DFT results

RPBE//rev-vdW-DF2 run on reaction Ru(C6H6)* + O* → Ru* + cyclo[CH(O)CHCHCHCHCH]* on Ru(10-11) (remark: this method puts whole depositions too far uphill) finished: reaction energy (each species adsorbed separately) = 0.72 eV